triclinic NbCuLi3O5 [P-1, No. 2] by DFT-r2SCAN => energy of formation -2.17 eV/atom
cubic MgAc2SiO6 [Fm-3m, No. 225] by DFT-r2SCAN => energy of formation -3.43 eV/atom
Na2LiPt3 [P63/mmc] by DFT-PBE => energy of formation -0.41 eV/atom
rhombohedral GaBiO3 [R3c, No. 161] by DFT-r2SCAN => energy of formation -1.65 eV/atom
NaTiSi2O6 [P-1] by r2SCAN+U => energy of formation -3.05 eV/atom
CaSnO3 [Pnma] by r2SCANh => energy of formation -2.50 eV/atom
rhombohedral Ca6Sb3As [R-3c, No. 167] by r2SCAN+rVV10 => energy of formation -1.21 eV/atom
trigonal Ti6ScCl16 [P-3m1, No. 164] by r2SCAN+rVV10 => energy of formation -1.98 eV/atom
hexagonal Sn6Mn6U [P6/mmm, No. 191] by r2SCAN+rVV10 => energy of formation -0.13 eV/atom
orthorhombic AuCsO [Cmcm, No. 63] by DFT-r2SCAN => energy of formation -0.91 eV/atom
tetragonal Fe2RbCl2F5 [I4/mmm, No. 139] by r2SCAN+rVV10 => energy of formation -2.33 eV/atom
rhombohedral NiTe [R-3m, No. 166] by r2SCAN+rVV10 => energy of formation -0.18 eV/atom; vs observed: NiTe (NiAs type, P63/mmc): formation enthalpy -37.6 kJ/mol (298 K)
monoclinic RhSc2Si2 [C2/m, No. 12] by DFT-r2SCAN => energy of formation -1.04 eV/atom
rhombohedral Sc3AlB4O12 [R32, No. 155] by DFT-PBE => energy of formation -2.76 eV/atom
orthorhombic CoCaO3 [Pnma, No. 62] by DFT-r2SCAN => energy of formation -1.96 eV/atom
orthorhombic HgLi2O2 [Fddd, No. 70] by DFT-HSE06 => energy of formation -1.28 eV/atom
monoclinic AlGaBi2O6 [Pm, No. 6] by r2SCAN+rVV10 => energy of formation -2.03 eV/atom
AgPdF6 [P-1] by DFT-r2SCAN => energy of formation -1.42 eV/atom
orthorhombic Rb2GeAs2 [Ibam, No. 72] by r2SCAN+rVV10 => energy of formation -0.52 eV/atom
LiBO2 [C2/c] by r2SCAN+rVV10 => energy of formation -2.55 eV/atom; vs observed: LiBO2 (P21/c): formation enthalpy -1032.2 kJ/mol (298.15 K)
rhombohedral Ga2ZnSc5 [R-3m, No. 166] by DFT-r2SCAN => energy of formation -0.42 eV/atom
Li3ZnAlS4 [P21] by r2SCANh => energy of formation -1.37 eV/atom
monoclinic NbCoSe2 [P2_1/c, No. 14] by r2SCAN+rVV10 => energy of formation -0.63 eV/atom
Zr5Al3B [P63/mcm], no spin by DFT-r2SCAN => energy of formation -0.52 eV/atom
monoclinic Ca4SbI5 [C2/m, No. 12] by r2SCAN+rVV10 => energy of formation -1.72 eV/atom
tetragonal Co2Mn [I4/mmm, No. 139] by DFT-r2SCAN => energy of formation -0.14 eV/atom
rhombohedral V2SCl2 [R3m, No. 160] by DFT-HSE06 => energy of formation -1.79 eV/atom
rhombohedral GaInMnO4 [R3m, No. 160] by r2SCAN+U+rVV10 => energy of formation -2.03 eV/atom
cubic TaKBr6 [F-43m, No. 216] by r2SCAN+rVV10 => energy of formation -1.28 eV/atom
cubic TlK3S2 [Pn-3m, No. 224] by DFT-r2SCAN => energy of formation -1.03 eV/atom
rhombohedral Cd2P2Se6 [R-3, No. 148] by r2SCAN+D4 => energy of formation -0.42 eV/atom
ZrCdZn [P63/mmc] by DFT-r2SCAN => energy of formation -0.19 eV/atom